Simulation summary

Task: estimate the PET-MAD-S 1.6+D3(BJ) (machine-learned potential) result for Bi3SbSe6 in Pm, no. 6.
Answer: bulk modulus 35 GPa

Task: estimate the DFT (PBEsol) result for CaAuZn2Sn in I4mm, no. 107.
Answer: bulk modulus 67 GPa